BaCuRuAs2 (space group I-4m2, No. 119), uniaxially strained by +3% along [001] by DFT (PBE) -> volume 22 Å^3/atom
Ti10Co3Sb3 (space group P-62m, No. 189) by DFT (PBE) -> cell parameter a 7.729 Å, c lattice constant 5.119 Å
GeP, atomically thin sheet, -1% equibiaxial in-plane strain by DFT (LDA) -> ionisation energy 5.8 eV
Rb2MnSe2 (space group Ibam, No. 72), +5.4% shear deformation between [010] and [100] by DFT (PBE) -> average nearest-neighbor distance ⟨dNN⟩ 2.949 Å, distance from rubidium to the closest atom in its first coordination shell 3.485 Å, longest Rb–neighbour distance in the first coordination sphere 4.158 Å
KMgH3 (space group Pm-3m), +1.5% biaxial strain in the (001) plane by PBE+D3 (remark: without LO-TO splitting) -> maximum zone-center phonon frequency (no LO-TO splitting) 1204 cm⁻¹
MgZnCl4 (space group P-4m2) by HSE06@PBE -> theoretical band gap 5.6 eV
Y2InGaO6 (space group P-6m2), +1% uniaxial strain along [11-20] by DFT (PBEsol) -> hole eff. mass (directional harmonic avg.) 1.131 m0, ΔE vs. the undeformed cell 0.613 meV/atom, uniaxial tensile stress (negative in compression) 1.496 GPa
t-HfO2, biaxial ε∥ = +3%, (001) plane by AM05 -> theoretical band gap 4.0 eV; vs expt.: unstrained HfO2 (phase not stated): band gap 5.9 eV
InGaAlP3 (space group P3m1), +4.5% shear strain between [0001] and [11-20] by HSE06@PBE -> theoretical band gap 1.7 eV
Li3NbS4 (space group P-43m) by DFT (PBE) -> Hill-averaged shear modulus GH 7.26 GPa, VRH Young's modulus 18.26 GPa, elastic constant C11 33.81 GPa, elastic constant C12 1.97 GPa, elastic constant C44 4.02 GPa
NaZnCO3F (space group P-6m2, No. 187), 4 GPa by DFT (r2SCAN) -> cell parameter a 4.806 Å, c lattice constant 3.755 Å, theoretical density 3.701 g cm⁻³, average nearest-neighbor distance ⟨dNN⟩ 1.611 Å, distance from oxygen to the closest atom in its first coordination shell 1.281 Å, longest O–neighbour distance in the first coordination sphere 1.281 Å
Si9C (space group Imm2), +4.5% shear strain between [001] and [010] by DFT (PBEsol) -> DOS near EF (about ±0.2 eV) 0.045 states/eV per atom, ΔE vs. the undeformed cell 9.339 meV/atom, shear stress 3.752 GPa
B2PN, atomically thin sheet, -1.5% equibiaxial in-plane strain by AM05 -> ionisation energy 4.7 eV
NbMoSe4 (space group P-6m2, No. 187), biaxial ε∥ = -1.5%, (0001) plane by rev-vdW-DF2 -> DOS near EF (about ±0.2 eV) 0.465 states/eV per atom, ΔE vs. the undeformed cell 6.450 meV/atom, average in-plane stress (tensile positive) -3.094 GPa
ordered Hf0.4Ti0.6N (space group R-3m, No. 166), biaxial ε∥ = +1%, (0001) plane by DFT (r2SCAN) -> DOS near EF (about ±0.2 eV) 0.397 states/eV per atom
CsGeI2Br (space group Fmmm, No. 69) by SCAN (remark: doubtful: it includes the strain energy of another functional's geometry) -> total-energy difference E − E(ordered Pmmm) 11.15 meV/atom
CdSnSTe (space group P4/mmm, No. 123) by PET-OMat-S (machine-learned potential) -> formation energy per atom -0.3 eV/atom
Ti3SiO8 (space group C2/m, No. 12) by DFT (LDA) (remark: doubtful: it includes the strain energy of another functional's geometry) -> formation energy per atom -3.3 eV/atom
ordered ZrTe1.5Se0.5, atomically thin sheet by DFT (r2SCAN) -> DOS near EF (about ±0.2 eV) 0.153 states/eV per atom
Ag2CuSb (space group P3m1), at 2.5 GPa by PBEsol+D3(BJ) -> theoretical band gap 0.0 eV
PrNi2Ge3 (space group I4/mmm) by DFT (PBE) -> volume 18 Å^3/atom
LaLuAl2O6 (space group I-42m) by DFT (PBEsol) -> mean high-frequency relative permittivity 4.444
TlCr3TaO9 (space group P-6c2, No. 188) by PBE+U -> volume 17 Å^3/atom
Sb2OS2, atomically thin sheet, uniaxially strained in-plane by +2.4%, normal to a shortest lattice vector by DFT (r2SCAN) -> ΔE vs. the undeformed cell 1.558 meV/atom, 2D uniaxial stress σ (positive in tension) 0.541 N/m